Simulation summary

transition-state theory on optB88-vdW//r²SCAN+rVV10 run on Ru (0001), bare, reaction Ru(EtCp)2 → C14H17Ru* + H* (by C-H scission; Ru(EtCp)2 = bis(ethylcyclopentadienyl)ruthenium) at a full inhibitor layer of pinacolborane (bound by HBpin → BC6H12O2* + ½ H2; 2.5 per nm²), A = 1.57 nm², P = 10 Pa (remark: not checked against measurements; assumes that the H is carried off; with estimated vibrations) finished: base-10 logarithm of the per-site net rate in s⁻¹ at 150 °C, assuming no competing reactions = -13.3, base-10 logarithm of the per-site net rate in s⁻¹ at 250 °C, assuming no competing reactions = -11.1, base-10 logarithm of the per-site net rate in s⁻¹ at 350 °C, assuming no competing reactions = -9.5
transition-state theory on optB88-vdW//r²SCAN+rVV10 run on methylated amorphous SiO2 (a model of SiOCH), with 2.8 Si-CH3 and 1.4 OH per nm², reaction C10H23Si* + H2 → C10H24Si + H* at a full inhibitor layer of (dimethylamino)dimethyl(octyl)silane (bound by SiMe2(nOct)(NMe2) + H* → SiC10H23* + C2H7N; 0.7 per nm²), 1.45 nm² cell, gas at 10 Pa (remark: r2SCAN+rVV10 missed its lab check on layers' densities and losses; crowded by its periodic images; one patch of a glass that a learned potential made; the slab may have a lower form) finished: base-10 logarithm of the per-site net rate in s⁻¹ at 150 °C, assuming no competing reactions = -26.9, base-10 logarithm of the per-site net rate in s⁻¹ at 250 °C, assuming no competing reactions = -21.1, base-10 logarithm of the per-site net rate in s⁻¹ at 350 °C, assuming no competing reactions = -17.2, base-10 logarithm of the per-site net rate in s⁻¹ at 450 °C, assuming no competing reactions = -14.4